DFT results

rMS-RPBEl gives B2 iron monosilicide(110) surface (17.4 Å thick film) a density of states N(E) averaged over approximately EF ± 0.2 eV of 0.246 states/eV per atom.
HSE06 gives Ti2RhPtAg2Al2 (No. 115) a V/N of 15.4 Å^3/atom.